Computed values

Task: estimate the DFT (LDA) result for Au$_2$Ni$_7$ in P-62m (remark: doubtful: it includes the strain energy of another functional's geometry).
Answer: formation energy 0.2 eV/atom

Task: estimate the r2SCAN+D3(BJ) result for AuPTe2 in Pm.
Answer: bulk modulus 22 GPa

Q: What does rVV10 give for HfVPt2Se8 in P2/m (spins alternating (001) planes)?
A: The volume is 23 Å³/atom.

Q: What does PBEsol+SOC give for In$_3$Co$_3$Pd$_2$ in P-62m?
A: The net magnetic moment is 0.5 μB/atom.